DFT results

| Formula | Space group | System | Method | Remark | C_Q(⁴⁷Ti) [MHz] | Nuclear quadrupole coupling asymmetry η |
|---|---|---|---|---|---|---|
| rutile TiO2 | P42/mnm | vanadium (V, which isn't a vacancy) on Ti's site, charge 0, spin 1/2, about C2v symmetry, nucleus: Ti with 6 O at 1.90 to 2.01 Å, 2.92 Å from the atom with the most spin, mean of 2 alike | DFT-HSE06 | not checked against measurements; its structure isn't quite that of the measured centre | -19.9 | 0.47 |